Compound & Space group & Case & Functional & Remark & Result \\
\hline
InAl$_3$As$_4$ & P-43m & palladium interstitial defect, ordered alloy & r2SCAN with HSE06 band edges & a lower state may be missing & no-phonon line energy for electron trapping by the defect in charge state +1 1.96 eV; structural relaxation energy after a defect of charge +1 captures an electron 0.25 eV; luminescence band width at 300 K for capture of an electron by the defect with charge +1 0.28 eV \\
clean AlN(10-10) & - & band of the symmetric N-C stretch of CH3 bonded to N (the lower in wavenumber of 2 such; one mode per cell) at the reacting site after the step Hf(NMe2)4 → Hf(NMe2)3* + NMe2*, slab model with a cell area of 0.9 nm² & r2SCAN+rVV10 & the product may have lower forms & mean bond distance of the stretching bonds 1.477 Å; bond-projected interatomic force constant in Cartesian coordinates 17.4 eV/Å² \\
MoSi$_2$ & I4/mmm & rhenium interstitial defect & optB86b-vdW on r2SCAN geometries & not checked against measurements; may not be converged with the cell's size; it pushes an atom of Mo off its site & Re defect formation energy (reference: elemental bulk Re) 7.19 eV \\
SiO$_2$ on a Si(110) substrate & - & Si dangling bond (backed by three Si, a centre of the Pb family) with added OH near the interface, at a depth of 0.8 Å in the Si from interface 2 & r2SCAN & one site in one model; shallow levels aren't counted; a lower structure may be missing & stable charge q for E$_V$ ≤ E$_F$ ≤ E$_C$ of Si 0.00 e \\
TiAlN$_2$ & I4$_1$/amd & vacancy-mediated migration of indium, atomically ordered alloy, impurity substituting for nitrogen and paired with a vacant nitrogen site & PBEsol on r2SCAN geometries & the same calculation in r2SCAN missed its lab check; an upper bound; diffusion in real samples may be far faster & activation energy of diffusion with equilibrium vacancies, referenced to N$_2$ 5.85 eV \\
the aqueous cleavage of the In-O bond of In(OH)2(H2O)-OSn(OH)3 (a cluster model of an oxide of In, Ga, Zn or Sn, such as IGZO or ITO) by HF2⁻ & - & 3 further explicit waters, etchant at 1 mol/L, a path on which the metal first binds the new group & PBE0-D3(BJ)/SMD//B3LYP-D4 & this method missed its lab check; includes the metal's uptake of water; the metal may hold too few waters; forms with a further bridge, which can be much lower, were left out & free energy of the product complex with respect to the isolated reactants at 25 °C -93.1 kJ mol⁻¹ \\
non-crystalline In-Zn oxide of metal composition In:Zn = 1:5 & - & Zn atom (bonded to 3 O; 3.75 Å from the defect) at an O vacancy (charge +2; the missing O was bonded to 4 Zn; nearest metals Zn at 2.1 Å, Zn at 2.4 Å, Zn at 2.5 Å, Zn at 3.1 Å and Zn at 3.2 Å) & r2SCAN & such values missed their lab check; a learned potential made the glass; includes a lasting rearrangement of the glass & QCC C_Q for Zn-67 51.8 MHz; η$_Q$ 0.04 \\
monoclinic HfO$_2$ & - & complex formed by a hydrogen interstitial defect and sulfur at the oxygen position, charge 0, spin 1/2, on the O site with 3 Hf at a mean 2.08 Å, about C1 symmetry, nucleus: O with 4 Hf at 2.14 to 2.28 Å, 4.58 Å from the atom with the most spin & r2SCAN on HSE06 geometries & this charge is never the stable one; in a test radical the isotropic part was over 25% off the all-electron value & isotropic hyperfine parameter a for ¹⁷O -13.6 MHz; ¹⁷O anisotropic HFCC A$_{aniso}$ (A∥ = A$_{iso}$ + 2A_aniso) -2.34 MHz \\
β-Si$_3$N$_4$ & - & complex formed by carbon at the silicon position and carbon at the silicon position, net magnetization 0 μB (q = -2), 1 μB (q = -3), metastable geometry for q = -2 & HSE06 & it has rearranged away from the named sites; one charge is never the lowest (negative U); the carrier changes its orbital on the way; one vibration describes it poorly; such barriers missed their lab check, and real ones can be far lower & nonradiative electron capture barrier in the Marcus approximation, charge state -2 before capture 0.05 eV \\
Si_Hf near the a-HfO$_2$/a-InGaZn$_4$O$_7$ interface & - & site in the amorphous HfO$_2$ film, 2.5 Å off interface 1, CN = 7 (O) & r2SCAN & one site in one model; a metastable level in HSE06; includes a wider rearrangement of the stack; not converged with the cell's size; the same calculation in HSE06 missed its lab check & trap energy E$_T$ − E$_V$ for the +1/0 transition, with respect to the a-InGaZn$_4$O$_7$ valence band 0.55 eV \\
alpha-Al$_2$O$_3$ & R-3c & complex formed by zirconium at the aluminum position and gallium at the aluminum position, charge +1, atom: Zr with 6 O at 1.99 to 2.14 Å, part of the defect & PBEsol ΔSCF on r2SCAN geometries & such values missed their lab check, which had only other elements & ΔE$_B$(Zr 3d) relative to Zr_Al (q = +1) -0.04 eV \\
BN & F-43m & C replacing B at a full screw dislocation, b = 1/2⟨110⟩, u = ⟨110⟩, minimum-energy core found, linear defect density of one per 10.2 Å & r2SCAN & - & nearest-neighbor distance of C in bulk, q = +1 1.51 Å; Löwdin partial charge of C in the bulk for the +1 charge state 0.44 e \\
wurtzite GaN & P63mc & Ca on Ga's site next to Ca on Ga's site, in its lowest form at each charge & HSE06 & the pair may not be bound; not checked against measurements & V$_{rel}$ (q = -2, E$_F$ = VBM) 22.7 Å³; trace of the relaxation volume tensor for q = -2, E$_F$ at the CBM 10.5 Å³; gradient of formation energy against tensile biaxial strain, (001) plane, charge -2, p-type limit (E$_F$ at VBM) -482 meV/%; strain sensitivity of the defect formation energy under [100] uniaxial tensile stress, signed minimum over orientations (q = -2, Fermi level at VBM) -166 meV/%; maximum strain derivative of the defect formation energy over orientations, uniaxial tension along [100], charge state -2, Fermi level at the VBM -163 meV/% \\
a-In–Ga–Zn–O with cation ratio In:Ga:Zn = 3:1:1 & - & hydroxyl's O at interstitial H (charge +1) & r2SCAN with a full core hole & such values missed their lab check; a learned potential made the glass; some sites aren't minima in HSE06; some sites include a lasting rearrangement of the glass & O K-edge XAS onset energy averaged over 32 sites (at a cross section of 0.25 Mb, broadened by 1 eV, aligned to the experimental ZnO peak) 533.30 eV; min E$_{onset}$ of the O K edge (32 sites, σ$_{abs}$ = 0.25 Mb, broadening 1 eV, aligned to exp. ZnO peak) 532.61 eV; highest O K-edge XAS onset energy among 32 sites (at a cross section of 0.25 Mb, broadened by 1 eV, aligned to the experimental ZnO peak) 534.00 eV; 1σ spread in the O K-edge onset energy across 32 sites 0.38 eV; average O K-edge NEXAFS onset energy (5 sites each bonded to 2 In and 1 Zn, 0.25 Mb cross-section criterion, 1 eV broadening, aligned using the experimental ZnO peak) 533.26 eV; 13-site average of the K-shell photoabsorption threshold E$_{th}$ of O in 3-fold In coordination (0.25 Mb crossing, 1 eV smearing, calibrated to the experimental ZnO peak position) 533.25 eV \\
polar orthorhombic (Pca21) HfO2 with Y on 3.12% of the cation sites and V on 3.12% of the cation sites & - & stress-free, one quasi-random Hf30YVO64 cell, single domain, axis 1 the long one and 3 along the polarization as counted from fluorite & r2SCAN+rVV10 & - & electronic (clamped-ion) part of the piezoelectric coefficient e33 0.62 C m⁻²; relaxed-ion minus clamped-ion piezoelectric constant e33 -2.26 C m⁻²; C33 (clamped-ion) 452 GPa \\
a-In–Ga–Zn–O with cation ratio In:Ga:Zn = 10:1:1 & - & O atom (neighbours In at 2.07 Å (which has 5 O), In at 2.19 Å (5 O), In at 2.29 Å (5 O), In at 2.43 Å (6 O); 3.05 Å from the defect) at an O vacancy with one H 3.1 Å away (charge -1; as H on metal; the missing O was bonded to 4 In; the metals nearest to the vacant site are In at 1.7 Å, In at 1.9 Å, In at 2.2 Å, In at 3.1 Å and In at 3.7 Å) & LAK on r2SCAN geometries & such values missed their lab check; a learned potential made the glass; it may ionize in a larger cell; metals trap two of the electrons, and in HSE06 such forms are almost never as stable as charge +1 & electric quadrupole coupling constant C_Q of the O-17 nucleus 2.62 MHz; η$_Q$ 0.66 \\
O-doped cubic BN (F-43m) with 6.25% of the N sites substituted (5.3×10²¹ cm⁻³) & - & neutral dopants arranged periodically, fixed undoped r2SCAN cell, without spin-orbit interaction & TASK on r2SCAN geometries & not checked against measurements & spectral weight of the band crossing E$_F$ after unfolding 70 %; O contribution to the band at the Fermi level 8.5 %; projection of the pristine host band onto the atom the dopant replaces, at the Fermi surface 2.1 % \\
monoclinic Ga$_2$O$_3$ & - & complex formed by a hydrogen interstitial defect and a gallium vacancy, 4-fold O-coordinated Ga site, mean distance 1.84 Å, total magnetic moment 2 μB for q = +2 and 1 μB for q = +1 & DD-r2SCAN & the same atoms are lower as another defect; such values missed their lab check & vertical emission energy for radiative electron capture at charge state +2 1.00 eV; E$_{opt}$ (vertical), electron photoionization to the conduction band from charge +1 5.34 eV \\
Ru-substituted 2H-MoSe$_2$ (P63/mmc, 4.17% of Mo replaced, N_Ru = 6.7×10²⁰ cm⁻³) & - & layered bulk, q = 0 dopants in a periodic supercell, cell fixed at the host r2SCAN+rVV10 lattice, dopant site mm2, spin-orbit coupling not included & LAK on r2SCAN+rVV10 geometries & not checked against measurements; another form is close in energy, and other methods may prefer it & ΔE$_{VBM}$ (doped minus undoped, host cores aligned) -0.084 eV; unfolded spectral weight of the valence band maximum 84 %; Ru character at the top of the valence band 5.3 %; E$_C$(doped) − E$_C$(undoped) with the host cores aligned -0.011 eV; conduction-band-edge spectral weight after doping 68 %; atom-projected weight of Ru at the conduction band edge E$_C$ 3.1 % \\
Cu(cyclo[CCHCHCHCH])(P(CH3)3) adsorbed on Al/Cu-terminated θ-CuAl2(101) & - & - & optB88-vdW//rev-vdW-DF2 & the same calculation in rev-vdW-DF2 missed its lab check & reaction energy to form it from solid copper and gaseous CH$_4$, PH$_3$ and H$_2$ 5.99 eV \\
a-In–Ga–Zn–O with cation ratio In:Ga:Zn = 1:3:2 & - & O atom (bonded to 2 Ga and 1 Zn; 2.78 Å from the defect) at an O vacancy holding two H (charge +2; as one H on metal and a hydroxyl; the missing O was bonded to 1 Ga and 3 Zn; nearest metals Zn at 1.8 Å, Zn at 1.9 Å, Ga at 2.2 Å, Zn at 2.9 Å and Ga at 3.3 Å) & r2SCAN & such values missed their lab check; a learned potential made the glass & electric quadrupole coupling constant C_Q of the O-17 nucleus 6.09 MHz; η$_Q$ 0.40 \\
HfZrO4 & Pc & Mg on Hf's site next to W on Hf's site, polar orthorhombic phase, Hf and Zr in alternate (001) planes, charge -1, spin 1/2, about C1 symmetry, nucleus: Hf with 7 O at 2.03 to 2.26 Å, 3.81 Å from the atom with the most spin & HSE06 & hardly checked against measurements for such a metal; the isotropic part lacks core polarization & isotropic hyperfine coupling constant of ¹⁷⁷Hf 3.40 MHz; dipolar ¹⁷⁷Hf hyperfine coupling constant T (A∥ = a$_{iso}$ + 2T) 0.34 MHz \\
a-In–Ga–Zn–O with cation ratio In:Ga:Zn = 3:2:1 & - & Zn atom (bonded to 5 O at 2.02 to 2.21 Å), quenched sample no. 5, free of defects & LAK on r2SCAN geometries & such values missed their lab check; a learned potential made the glass & QCC C_Q for Zn-67 20.6 MHz \\
a-In–Ga–Zn–O with cation ratio In:Ga:Zn = 2:3:1 & - & Ga atom (bonded to 5 O; 2.99 Å from the defect) at interstitial H (charge +1; as a hydroxyl; nearest metals Ga at 2.4 Å, Ga at 2.5 Å, In at 2.7 Å, Ga at 2.9 Å and Ga at 3.0 Å) & HSE06 on r2SCAN geometries & such values missed their lab check; a learned potential made the glass & ⁷¹Ga C_Q 19.6 MHz \\
zinc blende Zn0.67Mg0.33O with S on 8.33% of the anion sites & - & stress-free, one quasi-random Zn32Mg16O44S4 cell & PBEsol & not checked against measurements & lattice parameter a 4.617 Å \\
zinc-blende SiGe & F-43m & complex formed by an oxygen interstitial defect and a fluorine interstitial defect, an ordered alloy, charge +1, Cs symmetry, local vibrational mode: the 4th highest of 5, in a phonon gap & r2SCAN & its lab check passed, but had no case like this & isotopic shift in harmonic frequency when the defect's ¹⁶O is replaced by ¹⁸O -0.3 1/cm; change in harmonic wavenumber when one silicon-28 atom 1.61 Å from the defect's oxygen is replaced by silicon-30 -4.0 1/cm \\
solid Gd(C13H23)3 (C13H23 has SMILES C=C(C=C([CH2-])C(C)(C)C)C(C)(C)C) & - & molecular crystal, P-1 symmetry, primitive-cell Z = 2, hypothetical structure with the Nd analogue as template & r2SCAN-D4//rev-vdW-DF2 & the same calculation in rev-vdW-DF2 missed its lab check on differences between like compounds & sublimation energy at 0 K without ZPE 146.6 kJ mol⁻¹; ΔH$_{sub}$(298 K) estimated as ΔE$_{static}$ − 2RT 141.7 kJ mol⁻¹; DFT-D4 dispersion term in the electronic sublimation energy 111.7 kJ mol⁻¹ \\
zinc-blende CdTe & F-43m & Hg on Cd's site, charge 0, atom: Te with 3 Cd at 2.84 Å and 1 Hg at 2.85 Å, 2.8 Å from the defect & r2SCAN & - & ground-state Bader charge of Te -0.49 e; Te Bader charge variation ΔQ with respect to the perfect lattice 0.11 e \\
baddeleyite (ZrO$_2$) & - & complex formed by yttrium at the zirconium position and nitrogen at the oxygen position, charge +3, spin 1/2, on the O site with 3 Zr at a mean 2.09 Å, about C1 symmetry, nucleus: Zr with 7 O at 2.02 to 2.35 Å, 3.15 Å from the atom with the most spin & PBEsol on HSE06 geometries & the isotropic part lacks core polarization & b(⁹¹Zr) (axial hf coupling, A∥ = a + 2b) -2.73 MHz \\
gas-phase ligand exchange Ta((CH3)3CN)(N(CH3)2)3 + SiH2I2 → Ta((CH3)3CN)(N(CH3)2)2I + SiH2IN(CH3)2 & - & - & PBE0-D3(BJ)//ωB97X-D3(BJ) & not checked against measurements & 298 K reaction enthalpy -83.3 kJ mol⁻¹ \\
chlorinated rutile TiO2(110), with 2.6 terminal Cl and 2.6 bridging Cl per nm² & - & recoil ejection of O from the surface, O recoil perpendicular to and away from the surface, site 1.26 Å below the outermost atom, 2 O–Ti surface bonds, cell area 1.15 nm², 0 K & PBEsol on r2SCAN geometries & not checked against measurements & rigid dissociation energy for loss of neutral O (no atoms relaxed) 8.31 eV \\
GaAl7N8 & Cm & Pb on Al's site, an ordered alloy, on the 2a site with 4 N neighbours at a mean 1.90 Å, with the pure elements as reservoirs & r2SCAN with HSE06 band edges & not checked against measurements & defect formation energy at mid-gap 6.41 eV; preferred defect charge q with the electron chemical potential at mid-gap 1 e \\